{"compound": "gaseous SnFI2⁺", "system": "cation of: fluorodiiodotin", "method": "ωB97M-V//ωB97X-D3(BJ)", "ground state multiplicity M": 1}
{"compound": "fluorinated rutile-phase TiO2(110) in a rearranged configuration with bridging and terminal fluorine, at an adsorbed HF loading of 0.9/nm²", "system": "surface area of 1.15 nm² per cell", "method": "r2SCAN+rVV10", "remark": "sensitive to the slab's thickness", "n_bb,broken per simulation cell": 0.0}